Simulation summary

With r2SCAN, we obtain for a free-standing 0.76 nm diameter [001] nanowire of Ni2Si [Pnma] (30 atoms per repeat, as Ni20Si10) (remark: magnetic here, unlike the bulk, perhaps spuriously) a mean change in bond length on relaxing from the ideal cut of -2.1 % and a largest distance between nuclei across the wire of 6.8 Å.
With r2SCAN, we obtain for an isolated [110] wire in vacuum, 1.21 nm in diameter, of Ru-Al compound Ru<sub>2</sub>Al<sub>3</sub> [I4/mmm] (37 atoms per unit cell, composition Al<sub>22</sub>Ru<sub>15</sub>) (remark: magnetic here, unlike the bulk, perhaps spuriously) a mean change in bond length on relaxing from the ideal cut of -1.3 % and a largest distance between nuclei across the wire of 11.7 Å.